Simulation summary

the reaction CH3CH* → CH3* + CH* on Si/Ti-terminated Ti5Si3(0001) was studied in rev-vdW-DF2 (remark: this method missed its lab check; the program warned about an electronic state), where its energy barrier for the surface reaction from the adsorbed initial state equals 1.22 eV.
the decomposition of surface-bound RuO4 to surface-bound RuO3 and O on Ru(0001) with 5.9 coadsorbed CO per nm² (supercell area of 1.02 nm²) was studied in r²SCAN+rVV10//rev-vdW-DF2 (remark: the same calculation in rev-vdW-DF2 missed its lab check on clean surfaces' barriers; an adsorbed state may be short-lived; it may split as it lands), where its energy barrier for the surface reaction from the adsorbed initial state equals 0.04 eV.
Within rev-vdW-DF2, the dissociation step *Hf(NH2)F3 → *HfF3 + *NH2 on the (100) facet of HfN terminated by both Hf and N (remark: this method missed its lab check) is found to have an energy barrier for the surface reaction from the adsorbed initial state of 1.21 eV.
the reaction Ti(CH3)(NH3)Cp2* → Ti(CH3)Cp2* + NH3* on N/Ti-terminated TiN(100) was studied in rev-vdW-DF2 (remark: this method missed its lab check), where its energy barrier for the surface reaction from the adsorbed initial state equals 0.32 eV.
Within optB88-vdW//rev-vdW-DF2, the reaction SiH3CH3* → CH3* + SiH3* on Si-terminated PtSi(011) (axes b < a < c) precovered with 3.8 CH2CHCH2 per nm² (supercell area of 1.58 nm²) (remark: the same calculation in rev-vdW-DF2 missed its lab check on clean surfaces' barriers; the barrier may be too high, as the path starts above the reactants' lowest state) is found to have an energy barrier for the surface reaction from the adsorbed initial state of 2.23 eV, a reverse activation energy relative to the separately adsorbed products of 2.95 eV, a transition-state energy referenced to the vapor-phase reactant of 1.74 eV and an ETS(covered) − ETS(clean), both relative to the gas phase of 0.79 eV.
C2H5(a) → CH3CH(a) + H(a) on RuAl(110)-Al/Ru was studied in RPBE//rev-vdW-DF2, where its energy barrier for the surface reaction from the adsorbed initial state equals 0.25 eV.
Within optB88-vdW//rev-vdW-DF2, the reaction Al(N(CH3)2)(iPr-amd)* → Al(iPr-amd)* + N(CH3)2* on Al/Cu-terminated η2-CuAl(001) (axes b < c < a) (iPr-amd: N,N'-diisopropylacetamidinate) (remark: the same calculation in rev-vdW-DF2 missed its lab check) is found to have an energy barrier for the surface reaction from the adsorbed initial state of 1.02 eV.
Within rev-vdW-DF2, the reaction Al(CH3CH(CH2)CH3)Cl* → Al(CH3CH(CH2)CH3)* + Cl* on Al/Cu-terminated θ-CuAl2(101) (remark: this method missed its lab check) is found to have an energy barrier for the surface reaction from the adsorbed initial state of 0.36 eV.
Within RPBE//rev-vdW-DF2, the reaction NiCp(NO)* → Ni(NO)* + (Cp)* on Si-terminated NiSi2(111) precovered with 5.2 I per nm² (1.15 nm² cell) (remark: an adsorbed state may be short-lived; the reactant is unbound in this method, so this means little) is found to have an energy barrier for the surface reaction from the adsorbed initial state of 0.71 eV.
the elementary step O2* → 2O* on Rh(211) with a Cl precoverage of 5.6 × 10¹⁴ atoms/cm² (supercell area of 1.07 nm²) was studied in RPBE//rev-vdW-DF2 (remark: an adsorbed state may be short-lived; the saddle is mainly another motion than the bond's breaking), where its energy barrier for the surface reaction from the adsorbed initial state equals 0.26 eV.
Within r²SCAN+rVV10//rev-vdW-DF2, the surface reaction W(CH3)6(ad) → W(CH2)(CH3)5(ad) + H(ad) on the Si termination of tetragonal WSi2(112) in the presence of preadsorbed Si (14.5 atoms per nm²) (supercell area of 1.24 nm²) (remark: the same calculation in rev-vdW-DF2 missed its lab check on clean surfaces' barriers; an adsorbed state may be short-lived; the search may have missed a lower arrangement of the layer; a lower path, on which other bonds change too, may exist; the barrier may be too low, as DFT didn't follow the whole path) is found to have an energy barrier for the surface reaction from the adsorbed initial state of 1.98 eV.
the reaction chd* → cyclo[CH2CHCHCHCHCH]* + H* on Mo(110) precovered with 2.3 (EtCp) per nm² (1.75 nm² cell, chd: 1,3-cyclohexadiene) was studied in r²SCAN+rVV10//rev-vdW-DF2 (remark: the same calculation in rev-vdW-DF2 missed its lab check on clean surfaces' barriers), where its energy barrier for the surface reaction from the adsorbed initial state equals 0.24 eV.
Within rev-vdW-DF2, the reaction NiO(iPr-dad)* → Ni(iPr-dad)* + O* on Ni(111) (iPr-dad: 1,4-diisopropyl-1,4-diazabutadiene) (remark: this method missed its lab check; the saddle has no imaginary mode on a rigid slab) is found to have an energy barrier for the surface reaction from the adsorbed initial state of 0.46 eV.
Within rev-vdW-DF2, the reaction Ir(C2H4)2(Cp)* → Ir(cyclo[CCHCHCHCH])(C2H4)2* + H* on Ir(111) precovered with 3.7 NH per nm² (supercell area of 1.61 nm²) (remark: this method missed its lab check on clean surfaces' barriers; the layer has a lower arrangement that the search missed; the layer rearranges into a lower form than its reference; the search may have missed a lower arrangement of the layer) is found to have an energy barrier for the surface reaction from the adsorbed initial state of 0.36 eV.
the dissociation of adsorbed CH2C(CH2)N into adsorbed CH2CN and CH2 on mixed Ni/Si-terminated NiSi(111) precovered with 2.6 nickel atoms per nm² (supercell area of 1.16 nm²) was studied in optB88-vdW//rev-vdW-DF2 (remark: the same calculation in rev-vdW-DF2 missed its lab check on clean surfaces' barriers; the barrier may be too low, as DFT didn't follow the whole path), where its energy barrier for the surface reaction from the adsorbed initial state equals 1.50 eV, its reverse activation energy relative to the separately adsorbed products equals 1.28 eV and its ETS(covered) − ETS(clean), both relative to the gas phase equals 0.31 eV.
Within r²SCAN+rVV10//rev-vdW-DF2, the reaction cyclo[CH(O)CHCHCHCHCH]* → cyclo[CCHCH(O)CHCHCH]* + H* on W(110) (remark: the same calculation in rev-vdW-DF2 missed its lab check) is found to have an energy barrier for the surface reaction from the adsorbed initial state of 0.64 eV.